Relaxed structures from a DFT study of an adlayer of P(CH3)3 on Al/Cu-terminated η2-CuAl(001) (axes b < c < a)

They can include metastable forms and reference structures, such as a clean host or a free molecule. Learned potentials proposed many of the starting structures, and made any amorphous part.

A slab (Al60C12Cu55H36P4), relaxed in rev-vdW-DF2 with the first 80 atoms held:
167
Lattice="11.861 0 0 -5.7262 10.3872 0 0 0 30" pbc="T T F"
Al 3.222 1.439 6
Cu 5.719 1.651 6.026
Al -0.295 3.516 6
Cu 2.202 3.728 6.026
Al 8.048 5.594 6
Cu -1.315 5.806 6.026
Al 4.531 7.671 6
Cu 7.028 7.883 6.026
Al 1.013 9.749 6
Cu 3.511 9.961 6.026
Al 8.217 1.863 6.053
Al 4.699 3.94 6.053
Al 1.182 6.018 6.053
Al -2.335 8.095 6.053
Al 6.008 10.173 6.053
Cu 1.074 1.818 7.314
Cu 9.417 3.895 7.314
Cu 5.9 5.973 7.314
Cu 2.382 8.05 7.314
Cu -1.135 10.128 7.314
Cu 10.333 1.429 7.399
Cu 6.815 3.507 7.399
Cu 3.298 5.584 7.399
Cu -0.219 7.662 7.399
Cu -3.737 9.739 7.399
Al 5.745 1.694 8.638
Al 2.228 3.772 8.638
Al -1.29 5.849 8.638
Al 7.054 7.926 8.638
Al 3.536 10.004 8.638
Al 2.954 0.985 8.86
Al -0.563 3.063 8.86
Al 7.78 5.14 8.86
Al 4.263 7.217 8.86
Al 0.745 9.295 8.86
Al 0.163 0.276 9.083
Al 8.507 2.353 9.083
Al 4.989 4.431 9.083
Al 1.472 6.508 9.083
Al -2.046 8.586 9.083
Cu 7.436 0.541 10.321
Cu 3.919 2.618 10.321
Cu 0.401 4.696 10.321
Cu -3.116 6.773 10.321
Cu 5.227 8.851 10.321
Cu 4.834 0.152 10.406
Cu 1.317 2.229 10.406
Cu -2.201 4.307 10.406
Cu 6.143 6.384 10.406
Cu 2.625 8.462 10.406
Al 9.552 0.107 11.668
Cu 0.189 0.319 11.694
Al 2.686 0.531 11.72
Al 6.035 2.185 11.668
Cu 8.532 2.397 11.694
Al -0.832 2.608 11.72
Al 2.517 4.262 11.668
Cu 5.015 4.474 11.694
Al 7.512 4.686 11.72
Al -1 6.34 11.668
Cu 1.497 6.551 11.694
Al 3.995 6.763 11.72
Al -4.518 8.417 11.668
Cu -2.02 8.629 11.694
Al 0.477 8.841 11.72
Cu 7.404 0.486 12.982
Cu 3.886 2.564 12.982
Cu 0.369 4.641 12.982
Cu -3.148 6.718 12.982
Cu 5.195 8.796 12.982
Cu 4.802 0.097 13.067
Cu 1.284 2.175 13.067
Cu -2.233 4.252 13.067
Cu 6.111 6.33 13.067
Cu 2.593 8.407 13.067
Al 0.214 0.362 14.305
Al 8.557 2.44 14.305
Al 5.04 4.517 14.305
Al 1.523 6.595 14.305
Al -1.995 8.672 14.305
Al 5.797 1.77 14.531
Al 2.246 3.834 14.54
Al -1.245 5.927 14.516
Al 7.09 7.978 14.543
Al 3.587 10.086 14.527
Al 3.005 1.013 14.749
Al -0.56 3.119 14.733
Al 7.83 5.174 14.745
Al 4.258 7.274 14.73
Al 0.813 9.397 14.899
Cu 10.239 1.315 16.077
Cu 4.161 3.074 16.139
Cu 6.773 3.359 16.089
Cu 3.222 5.432 16.061
Cu -0.295 7.538 16.06
Cu -3.842 9.602 16.068
Cu 7.69 0.968 16.241
Cu 0.677 5.143 16.195
Cu -2.867 7.224 16.201
Cu 5.512 9.292 16.195
Al -1.605 9.367 16.986
Al 0.609 1.04 17.108
Al 5.462 5.2 17.055
Al 1.908 7.25 17.055
Cu -0.441 3.223 17.227
Al -1.55 5.4 17.224
Cu 4.345 7.373 17.217
Cu 3.057 1.155 17.258
Al 5.506 1.373 17.289
Cu 7.882 5.291 17.257
Al 3.328 9.608 17.264
Al 8.911 3.009 17.358
Al 2.032 3.434 17.434
Al 6.853 7.573 17.444
Cu 0.818 9.458 17.644
H -0.248 6.781 19.571
H -1.695 7.778 19.561
H 4.883 4.749 19.736
H 10.937 1.056 19.785
P 9.121 2.63 19.785
H 4.861 2.972 19.777
P 2.622 3.866 19.789
H 9.374 0.232 19.948
H 2.331 6.257 19.908
P 6.767 7.944 19.898
P 0.277 9.148 19.86
H 4.135 0.31 20.015
H 4.443 8.611 20.028
C -0.733 7.627 20.077
H -4.852 10.341 20.087
H -0.731 3.895 20.172
C 4.402 3.875 20.206
C 9.965 1.091 20.299
H 6.932 1.842 20.355
H -3.328 9.507 20.397
H -2.17 4.887 20.464
H 7.246 5.666 20.521
H 4.654 6.906 20.45
C -1.727 3.898 20.637
C 2.044 5.422 20.565
C 5.073 7.911 20.593
C -4.404 9.482 20.603
H 2.467 1.637 20.714
H 0.95 5.404 20.65
C -0.833 10.342 20.731
H 0.904 2.479 20.824
C 7.602 2.584 20.808
H 7.102 3.559 20.76
H -3.202 6.709 20.789
C 7.571 6.643 20.907
H 2.305 8.21 20.873
C 1.988 2.595 20.951
H 5.46 0.825 21.084
H -0.903 7.397 21.143
C 1.544 8.931 21.19
H 4.554 3.905 21.298
H 10.102 1.039 21.392
H 2.039 9.894 21.374
H 2.484 5.563 21.566
H -1.315 9.865 21.601
H -1.657 3.694 21.718
H 5.082 8.166 21.666
H -4.582 9.558 21.688
H 7.807 2.322 21.859
H 2.213 2.872 21.994
H 7.307 6.739 21.972
H 1.079 8.585 22.128

A slab (Al60C12Cu55H36P4), relaxed in rev-vdW-DF2 with the first 80 atoms held:
167
Lattice="11.861 0 0 -5.7262 10.3872 0 0 0 30" pbc="T T F"
Al 3.222 1.439 6
Cu 5.719 1.651 6.026
Al -0.295 3.516 6
Cu 2.202 3.728 6.026
Al 8.048 5.594 6
Cu -1.315 5.806 6.026
Al 4.531 7.671 6
Cu 7.028 7.883 6.026
Al 1.013 9.749 6
Cu 3.511 9.961 6.026
Al 8.217 1.863 6.053
Al 4.699 3.94 6.053
Al 1.182 6.018 6.053
Al -2.335 8.095 6.053
Al 6.008 10.173 6.053
Cu 1.074 1.818 7.314
Cu 9.417 3.895 7.314
Cu 5.9 5.973 7.314
Cu 2.382 8.05 7.314
Cu -1.135 10.128 7.314
Cu 10.333 1.429 7.399
Cu 6.815 3.507 7.399
Cu 3.298 5.584 7.399
Cu -0.219 7.662 7.399
Cu -3.737 9.739 7.399
Al 5.745 1.694 8.638
Al 2.228 3.772 8.638
Al -1.29 5.849 8.638
Al 7.054 7.926 8.638
Al 3.536 10.004 8.638
Al 2.954 0.985 8.86
Al -0.563 3.063 8.86
Al 7.78 5.14 8.86
Al 4.263 7.217 8.86
Al 0.745 9.295 8.86
Al 0.163 0.276 9.083
Al 8.507 2.353 9.083
Al 4.989 4.431 9.083
Al 1.472 6.508 9.083
Al -2.046 8.586 9.083
Cu 7.436 0.541 10.321
Cu 3.919 2.618 10.321
Cu 0.401 4.696 10.321
Cu -3.116 6.773 10.321
Cu 5.227 8.851 10.321
Cu 4.834 0.152 10.406
Cu 1.317 2.229 10.406
Cu -2.201 4.307 10.406
Cu 6.143 6.384 10.406
Cu 2.625 8.462 10.406
Al 9.552 0.107 11.668
Cu 0.189 0.319 11.694
Al 2.686 0.531 11.72
Al 6.035 2.185 11.668
Cu 8.532 2.397 11.694
Al -0.832 2.608 11.72
Al 2.517 4.262 11.668
Cu 5.015 4.474 11.694
Al 7.512 4.686 11.72
Al -1 6.34 11.668
Cu 1.497 6.551 11.694
Al 3.995 6.763 11.72
Al -4.518 8.417 11.668
Cu -2.02 8.629 11.694
Al 0.477 8.841 11.72
Cu 7.404 0.486 12.982
Cu 3.886 2.564 12.982
Cu 0.369 4.641 12.982
Cu -3.148 6.718 12.982
Cu 5.195 8.796 12.982
Cu 4.802 0.097 13.067
Cu 1.284 2.175 13.067
Cu -2.233 4.252 13.067
Cu 6.111 6.33 13.067
Cu 2.593 8.407 13.067
Al 0.214 0.362 14.305
Al 8.557 2.44 14.305
Al 5.04 4.517 14.305
Al 1.523 6.595 14.305
Al -1.995 8.672 14.305
Al 5.763 1.756 14.54
Al 2.272 3.85 14.516
Al -1.253 5.901 14.542
Al 7.105 8.009 14.526
Al 3.588 10.08 14.531
Al 2.958 1.041 14.734
Al -0.514 3.096 14.745
Al 7.775 5.196 14.73
Al 0.796 9.322 14.749
Al 4.331 7.319 14.899
Cu 7.679 0.995 16.138
Cu 10.291 1.28 16.09
Cu 6.74 3.353 16.061
Cu 3.223 5.46 16.06
Cu -0.325 7.523 16.068
Cu -3.83 9.624 16.077
Cu 4.195 3.064 16.195
Cu 0.651 5.145 16.201
Cu -2.831 7.213 16.195
Cu 5.482 9.276 16.241
Al 1.912 7.288 16.987
Al 8.98 3.121 17.055
Al 5.426 5.17 17.055
Al -1.599 9.349 17.108
Cu 3.077 1.144 17.227
Al 1.968 3.321 17.224
Cu 7.863 5.294 17.218
Cu -0.461 3.212 17.257
Al 6.845 7.529 17.263
Cu 0.849 9.464 17.258
Al 3.298 9.681 17.289
Al 0.567 0.93 17.36
Al 5.55 1.355 17.434
Al -1.49 5.494 17.442
Cu 4.337 7.379 17.643
H 3.277 4.697 19.568
H 1.828 5.692 19.558
H 8.404 2.664 19.735
P 0.779 0.545 19.786
H 8.381 0.888 19.775
P 6.142 1.783 19.789
H -3.134 9.354 19.777
H 5.851 4.173 19.912
P -1.573 5.86 19.895
P 3.798 7.064 19.86
H -4.698 8.533 19.943
H 7.966 6.527 20.035
H 1.932 8.614 20.018
C 2.79 5.542 20.075
H -1.332 8.256 20.092
H 2.791 1.805 20.17
C 7.923 1.791 20.205
C -4.105 9.39 20.294
H 0.195 7.423 20.389
H 4.725 10.147 20.358
H 1.355 2.797 20.473
H -1.091 3.58 20.507
H 8.176 4.82 20.451
C 1.797 1.808 20.639
C 5.565 3.336 20.568
C 8.597 5.825 20.595
C -0.879 7.396 20.602
H 4.471 3.319 20.654
C 2.689 8.256 20.734
H 0.264 9.939 20.709
H 4.426 0.391 20.82
C 11.124 0.498 20.813
H 10.626 1.475 20.771
H 0.322 4.621 20.775
C 5.51 0.508 20.948
C -0.765 4.554 20.896
H 5.83 6.127 20.868
H 2.619 5.311 21.14
H 3.257 9.124 21.09
C 5.067 6.845 21.188
H 8.075 1.819 21.297
H 5.56 7.809 21.375
H -3.965 9.334 21.386
H 6.006 3.476 21.568
H 2.206 7.777 21.602
H 1.871 1.598 21.719
H -3.253 6.077 21.669
H -1.05 7.467 21.689
H 11.332 0.232 21.862
H 5.734 0.783 21.991
H -1.026 4.646 21.963
H 4.604 6.495 22.125

A slab (Al60C12Cu55H36P4), relaxed in rev-vdW-DF2 with the first 80 atoms held:
167
Lattice="11.861 0 0 -5.7262 10.3872 0 0 0 30" pbc="T T F"
Al 3.222 1.439 6
Cu 5.719 1.651 6.026
Al -0.295 3.516 6
Cu 2.202 3.728 6.026
Al 8.048 5.594 6
Cu -1.315 5.806 6.026
Al 4.531 7.671 6
Cu 7.028 7.883 6.026
Al 1.013 9.749 6
Cu 3.511 9.961 6.026
Al 8.217 1.863 6.053
Al 4.699 3.94 6.053
Al 1.182 6.018 6.053
Al -2.335 8.095 6.053
Al 6.008 10.173 6.053
Cu 1.074 1.818 7.314
Cu 9.417 3.895 7.314
Cu 5.9 5.973 7.314
Cu 2.382 8.05 7.314
Cu -1.135 10.128 7.314
Cu 10.333 1.429 7.399
Cu 6.815 3.507 7.399
Cu 3.298 5.584 7.399
Cu -0.219 7.662 7.399
Cu -3.737 9.739 7.399
Al 5.745 1.694 8.638
Al 2.228 3.772 8.638
Al -1.29 5.849 8.638
Al 7.054 7.926 8.638
Al 3.536 10.004 8.638
Al 2.954 0.985 8.86
Al -0.563 3.063 8.86
Al 7.78 5.14 8.86
Al 4.263 7.217 8.86
Al 0.745 9.295 8.86
Al 0.163 0.276 9.083
Al 8.507 2.353 9.083
Al 4.989 4.431 9.083
Al 1.472 6.508 9.083
Al -2.046 8.586 9.083
Cu 7.436 0.541 10.321
Cu 3.919 2.618 10.321
Cu 0.401 4.696 10.321
Cu -3.116 6.773 10.321
Cu 5.227 8.851 10.321
Cu 4.834 0.152 10.406
Cu 1.317 2.229 10.406
Cu -2.201 4.307 10.406
Cu 6.143 6.384 10.406
Cu 2.625 8.462 10.406
Al 9.552 0.107 11.668
Cu 0.189 0.319 11.694
Al 2.686 0.531 11.72
Al 6.035 2.185 11.668
Cu 8.532 2.397 11.694
Al -0.832 2.608 11.72
Al 2.517 4.262 11.668
Cu 5.015 4.474 11.694
Al 7.512 4.686 11.72
Al -1 6.34 11.668
Cu 1.497 6.551 11.694
Al 3.995 6.763 11.72
Al -4.518 8.417 11.668
Cu -2.02 8.629 11.694
Al 0.477 8.841 11.72
Cu 7.404 0.486 12.982
Cu 3.886 2.564 12.982
Cu 0.369 4.641 12.982
Cu -3.148 6.718 12.982
Cu 5.195 8.796 12.982
Cu 4.802 0.097 13.067
Cu 1.284 2.175 13.067
Cu -2.233 4.252 13.067
Cu 6.111 6.33 13.067
Cu 2.593 8.407 13.067
Al 0.214 0.362 14.305
Al 8.557 2.44 14.305
Al 5.04 4.517 14.305
Al 1.523 6.595 14.305
Al -1.995 8.672 14.305
Al 5.797 1.77 14.531
Al 2.246 3.834 14.54
Al -1.245 5.927 14.516
Al 7.09 7.978 14.543
Al 3.587 10.086 14.527
Al 3.005 1.013 14.749
Al -0.56 3.119 14.733
Al 7.83 5.174 14.745
Al 4.258 7.274 14.73
Al 0.813 9.397 14.899
Cu 10.239 1.315 16.077
Cu 4.161 3.074 16.139
Cu 6.773 3.359 16.09
Cu 3.222 5.432 16.061
Cu -0.295 7.538 16.06
Cu -3.842 9.602 16.068
Cu 7.69 0.968 16.241
Cu 0.677 5.143 16.195
Cu -2.867 7.224 16.201
Cu 5.512 9.292 16.196
Al -1.606 9.367 16.986
Al 0.609 1.04 17.108
Al 5.462 5.2 17.055
Al 1.908 7.25 17.055
Cu -0.441 3.223 17.227
Al -1.55 5.4 17.224
Cu 4.345 7.373 17.217
Cu 3.057 1.155 17.258
Al 5.506 1.373 17.289
Cu 7.882 5.291 17.257
Al 3.328 9.608 17.264
Al 8.911 3.009 17.359
Al 2.032 3.434 17.434
Al 6.853 7.573 17.444
Cu 0.818 9.458 17.644
H -0.246 6.78 19.571
H -1.695 7.775 19.561
H 4.885 4.746 19.735
H 10.942 1.061 19.786
P 9.122 2.63 19.786
H 4.86 2.969 19.776
P 2.622 3.866 19.79
H 9.381 0.233 19.949
H 2.333 6.257 19.908
P 6.765 7.943 19.899
P 0.275 9.148 19.859
H 4.131 0.307 20.013
H 4.441 8.607 20.027
C -0.733 7.626 20.077
H -4.852 10.341 20.087
H -0.732 3.898 20.173
C 4.403 3.873 20.206
C 9.97 1.094 20.3
H 6.936 1.837 20.357
H 4.652 6.903 20.449
H -3.33 9.505 20.405
H -2.173 4.888 20.463
H 7.246 5.666 20.523
C -1.728 3.901 20.637
C 2.046 5.422 20.566
C 5.071 7.908 20.592
C -4.407 9.482 20.606
H 2.465 1.637 20.713
H 0.953 5.405 20.651
C -0.836 10.341 20.729
H 0.903 2.481 20.826
C 7.604 2.582 20.809
H 7.101 3.556 20.76
H -3.204 6.71 20.795
C 7.569 6.643 20.909
H 2.304 8.21 20.874
C 1.988 2.595 20.952
H 5.456 0.826 21.079
H -0.903 7.397 21.143
C 1.543 8.933 21.189
H 4.555 3.903 21.297
H 10.106 1.042 21.393
H 2.039 9.897 21.37
H 2.487 5.563 21.566
H -1.316 9.866 21.6
H -1.659 3.697 21.719
H 5.077 8.164 21.665
H -4.59 9.559 21.69
H 7.809 2.322 21.86
H 2.214 2.872 21.994
H 7.303 6.739 21.974
H 1.078 8.59 22.128

A slab (Al60C12Cu55H36P4), relaxed in rev-vdW-DF2 with the first 80 atoms held:
167
Lattice="11.861 0 0 -5.7262 10.3872 0 0 0 30" pbc="T T F"
Al 3.222 1.439 6
Cu 5.719 1.651 6.026
Al -0.295 3.516 6
Cu 2.202 3.728 6.026
Al 8.048 5.594 6
Cu -1.315 5.806 6.026
Al 4.531 7.671 6
Cu 7.028 7.883 6.026
Al 1.013 9.749 6
Cu 3.511 9.961 6.026
Al 8.217 1.863 6.053
Al 4.699 3.94 6.053
Al 1.182 6.018 6.053
Al -2.335 8.095 6.053
Al 6.008 10.173 6.053
Cu 1.074 1.818 7.314
Cu 9.417 3.895 7.314
Cu 5.9 5.973 7.314
Cu 2.382 8.05 7.314
Cu -1.135 10.128 7.314
Cu 10.333 1.429 7.399
Cu 6.815 3.507 7.399
Cu 3.298 5.584 7.399
Cu -0.219 7.662 7.399
Cu -3.737 9.739 7.399
Al 5.745 1.694 8.638
Al 2.228 3.772 8.638
Al -1.29 5.849 8.638
Al 7.054 7.926 8.638
Al 3.536 10.004 8.638
Al 2.954 0.985 8.86
Al -0.563 3.063 8.86
Al 7.78 5.14 8.86
Al 4.263 7.217 8.86
Al 0.745 9.295 8.86
Al 0.163 0.276 9.083
Al 8.507 2.353 9.083
Al 4.989 4.431 9.083
Al 1.472 6.508 9.083
Al -2.046 8.586 9.083
Cu 7.436 0.541 10.321
Cu 3.919 2.618 10.321
Cu 0.401 4.696 10.321
Cu -3.116 6.773 10.321
Cu 5.227 8.851 10.321
Cu 4.834 0.152 10.406
Cu 1.317 2.229 10.406
Cu -2.201 4.307 10.406
Cu 6.143 6.384 10.406
Cu 2.625 8.462 10.406
Al 9.552 0.107 11.668
Cu 0.189 0.319 11.694
Al 2.686 0.531 11.72
Al 6.035 2.185 11.668
Cu 8.532 2.397 11.694
Al -0.832 2.608 11.72
Al 2.517 4.262 11.668
Cu 5.015 4.474 11.694
Al 7.512 4.686 11.72
Al -1 6.34 11.668
Cu 1.497 6.551 11.694
Al 3.995 6.763 11.72
Al -4.518 8.417 11.668
Cu -2.02 8.629 11.694
Al 0.477 8.841 11.72
Cu 7.404 0.486 12.982
Cu 3.886 2.564 12.982
Cu 0.369 4.641 12.982
Cu -3.148 6.718 12.982
Cu 5.195 8.796 12.982
Cu 4.802 0.097 13.067
Cu 1.284 2.175 13.067
Cu -2.233 4.252 13.067
Cu 6.111 6.33 13.067
Cu 2.593 8.407 13.067
Al 0.214 0.362 14.305
Al 8.557 2.44 14.305
Al 5.04 4.517 14.305
Al 1.523 6.595 14.305
Al -1.995 8.672 14.305
Al 5.763 1.756 14.54
Al 2.272 3.85 14.516
Al -1.253 5.9 14.542
Al 7.105 8.009 14.526
Al 3.589 10.079 14.531
Al 2.958 1.042 14.733
Al -0.514 3.096 14.744
Al 7.775 5.197 14.731
Al 0.796 9.322 14.749
Al 4.331 7.319 14.899
Cu 7.68 0.994 16.138
Cu 10.292 1.28 16.09
Cu 6.741 3.353 16.061
Cu 3.224 5.459 16.059
Cu -0.323 7.523 16.068
Cu -3.829 9.624 16.078
Cu 4.197 3.064 16.196
Cu 0.652 5.145 16.2
Cu -2.83 7.213 16.194
Cu 5.484 9.276 16.241
Al 1.913 7.286 16.988
Al 8.981 3.121 17.054
Al 5.427 5.169 17.056
Al -1.597 9.348 17.108
Cu 3.079 1.143 17.227
Al 1.969 3.321 17.225
Cu 7.865 5.294 17.218
Cu -0.46 3.211 17.256
Al 6.846 7.527 17.262
Cu 0.851 9.463 17.258
Al 3.299 9.68 17.289
Al 0.569 0.929 17.361
Al 5.552 1.355 17.435
Al -1.489 5.495 17.44
Cu 4.338 7.378 17.642
H 3.291 4.691 19.571
H 1.839 5.683 19.557
H 8.415 2.657 19.734
P 0.789 0.54 19.787
H 8.392 0.88 19.77
P 6.152 1.776 19.79
H -3.126 9.347 19.762
H 5.861 4.166 19.92
P -1.565 5.85 19.895
P 3.806 7.061 19.859
H -4.689 8.526 19.934
H 7.977 6.523 20.047
H 1.938 8.608 20.02
C 2.801 5.537 20.075
H -1.335 8.245 20.126
H 2.805 1.797 20.16
C 7.934 1.783 20.202
C -4.093 9.382 20.285
H 8.183 4.811 20.442
H 0.202 7.416 20.385
H 4.738 10.142 20.372
H 1.373 2.789 20.483
H -1.074 3.564 20.472
C 1.816 1.797 20.639
C 5.577 3.328 20.575
C 8.607 5.812 20.598
C -0.869 7.379 20.615
H 4.484 3.31 20.665
C 2.696 8.251 20.735
H 0.273 9.929 20.698
H 4.438 0.385 20.824
C 11.141 0.491 20.825
H 10.644 1.468 20.793
H 0.332 4.608 20.763
C 5.523 0.498 20.946
C -0.755 4.534 20.879
H 5.839 6.123 20.863
H 2.63 5.307 21.141
H 3.264 9.12 21.089
C 5.077 6.842 21.185
H 8.088 1.81 21.294
H 5.571 7.806 21.37
H -3.947 9.323 21.376
H 6.021 3.465 21.574
H 2.215 7.772 21.604
H 1.9 1.581 21.717
H -3.24 6.052 21.675
H -1.023 7.433 21.705
H 11.356 0.218 21.871
H -1.02 4.608 21.946
H 5.753 0.766 21.989
H 4.616 6.492 22.123

A slab (Al60C15Cu55H45P5), relaxed in rev-vdW-DF2 with the first 80 atoms held:
180
Lattice="11.861 0 0 -5.7262 10.3872 0 0 0 30" pbc="T T F"
Al 3.222 1.439 6
Cu 5.719 1.651 6.026
Al -0.295 3.516 6
Cu 2.202 3.728 6.026
Al 8.048 5.594 6
Cu -1.315 5.806 6.026
Al 4.531 7.671 6
Cu 7.028 7.883 6.026
Al 1.013 9.749 6
Cu 3.511 9.961 6.026
Al 8.217 1.863 6.053
Al 4.699 3.94 6.053
Al 1.182 6.018 6.053
Al -2.335 8.095 6.053
Al 6.008 10.173 6.053
Cu 1.074 1.818 7.314
Cu 9.417 3.895 7.314
Cu 5.9 5.973 7.314
Cu 2.382 8.05 7.314
Cu -1.135 10.128 7.314
Cu 10.333 1.429 7.399
Cu 6.815 3.507 7.399
Cu 3.298 5.584 7.399
Cu -0.219 7.662 7.399
Cu -3.737 9.739 7.399
Al 5.745 1.694 8.638
Al 2.228 3.772 8.638
Al -1.29 5.849 8.638
Al 7.054 7.926 8.638
Al 3.536 10.004 8.638
Al 2.954 0.985 8.86
Al -0.563 3.063 8.86
Al 7.78 5.14 8.86
Al 4.263 7.217 8.86
Al 0.745 9.295 8.86
Al 0.163 0.276 9.083
Al 8.507 2.353 9.083
Al 4.989 4.431 9.083
Al 1.472 6.508 9.083
Al -2.046 8.586 9.083
Cu 7.436 0.541 10.321
Cu 3.919 2.618 10.321
Cu 0.401 4.696 10.321
Cu -3.116 6.773 10.321
Cu 5.227 8.851 10.321
Cu 4.834 0.152 10.406
Cu 1.317 2.229 10.406
Cu -2.201 4.307 10.406
Cu 6.143 6.384 10.406
Cu 2.625 8.462 10.406
Al 9.552 0.107 11.668
Cu 0.189 0.319 11.694
Al 2.686 0.531 11.72
Al 6.035 2.185 11.668
Cu 8.532 2.397 11.694
Al -0.832 2.608 11.72
Al 2.517 4.262 11.668
Cu 5.015 4.474 11.694
Al 7.512 4.686 11.72
Al -1 6.34 11.668
Cu 1.497 6.551 11.694
Al 3.995 6.763 11.72
Al -4.518 8.417 11.668
Cu -2.02 8.629 11.694
Al 0.477 8.841 11.72
Cu 7.404 0.486 12.982
Cu 3.886 2.564 12.982
Cu 0.369 4.641 12.982
Cu -3.148 6.718 12.982
Cu 5.195 8.796 12.982
Cu 4.802 0.097 13.067
Cu 1.284 2.175 13.067
Cu -2.233 4.252 13.067
Cu 6.111 6.33 13.067
Cu 2.593 8.407 13.067
Al 0.214 0.362 14.305
Al 8.557 2.44 14.305
Al 5.04 4.517 14.305
Al 1.523 6.595 14.305
Al -1.995 8.672 14.305
Al 5.798 1.771 14.507
Al 2.265 3.826 14.532
Al -1.246 5.929 14.531
Al 7.106 8.006 14.528
Al 3.554 10.062 14.546
Al 4.317 7.247 14.738
Al 0.744 9.353 14.736
Al 2.986 1.036 14.763
Al -0.539 3.126 14.773
Al 7.847 5.24 14.897
Cu 3.193 5.454 16.047
Cu 10.261 1.281 16.066
Cu 6.745 3.376 16.054
Cu -0.313 7.542 16.082
Cu 5.467 9.302 16.136
Cu -3.771 9.584 16.102
Cu 7.719 0.983 16.196
Cu 4.184 3.051 16.174
Cu 0.67 5.139 16.181
Cu -2.864 7.195 16.243
Al 5.417 5.202 16.98
Al 0.622 1.018 17.051
Al 8.952 3.088 17.064
Al 1.919 7.264 17.117
Al 5.487 1.219 17.203
Cu 4.362 7.385 17.24
Cu 0.87 9.446 17.227
Cu 3.054 1.135 17.288
Cu -0.462 3.22 17.297
Al 2.019 3.391 17.323
Al -1.507 5.454 17.283
Al 6.808 7.593 17.283
Al -1.642 9.214 17.394
Al 3.343 9.676 17.451
Cu 7.833 5.286 17.614
H 6.963 2.485 19.491
H 5.421 3.345 19.582
H 6.196 9.184 19.708
H 0.019 0.578 19.768
P 7.276 4.886 19.802
P -1.445 8.794 19.816
P 3.929 10.013 19.813
H 0.509 7.365 19.881
C 6.424 3.276 20.032
H -0.979 6.407 19.978
H 5.119 5.95 20.107
H 9.39 1.996 20.199
C 5.714 10.046 20.191
H 0.425 10.267 20.223
C -0.488 7.321 20.344
H -3.639 7.929 20.338
H 3.043 2.734 20.351
H 0.134 2.983 20.435
H 3.642 7.678 20.411
H 4.601 0.703 20.513
H 9.472 4.23 20.635
C 9.067 1.093 20.737
C 6.055 5.949 20.687
C -0.57 10.156 20.677
H 7.971 1.083 20.79
H 6.407 6.988 20.752
H 2.208 8.644 20.837
C 3.306 8.63 20.845
C -2.979 8.672 20.807
H -3.485 9.648 20.791
H 6.333 3.016 21.099
C 8.627 4.793 21.055
H 2.978 4.241 21.316
H -2.884 5.809 21.283
H 5.881 10.039 21.279
C 3.036 3.14 21.377
H -0.397 7.281 21.442
C 0.23 3.319 21.482
H 0.398 4.409 21.474
H 5.863 5.56 21.701
H 9.484 1.088 21.756
H -0.485 9.952 21.757
H 3.98 2.857 21.865
H -2.772 8.388 21.851
H 3.668 8.734 21.88
H -0.713 3.102 22.006
H 8.286 4.313 21.987
P 1.615 2.426 22.316
H 6.433 8.168 23.053
H -4.437 9.594 23.448
H 1.829 4.536 23.604
C 1.733 3.465 23.849
C 6.663 8.903 23.839
H 3.834 7.797 24.334
P 5.142 9.868 24.257
H 2.604 3.157 24.446
H 0.832 3.325 24.464
H 7.065 8.371 24.717
C 4.159 8.533 25.084
H 0.4 1.093 25.45
H 3.257 8.965 25.542
C 11.493 0.37 25.756
H 4.741 8.013 25.862
H 10.672 0.925 26.231
H 6.204 10.063 26.492
